{"formula": "Hf2SnS3Se3", "sg": "P3m1, No. 156", "case": "neutral vacant sulfur site (site 2 of 3), supercell size: 63 atoms", "xc": "r2SCAN50", "calculated max. energy gap near E_F [eV]": 3.654, "calculated E_gap (HOMO-LUMO) [eV]": 3.654}